Calculated properties

compound	symmetry	functional	cell volume per atom [Å^3/atom]
strontium iron palladium oxide (Sr2FePdO6)	I4/m	DFT (r2SCAN)	11.7
bismuth gallium sulfide (Bi2Ga4S9)	P21/m	HSE06+D3	20.0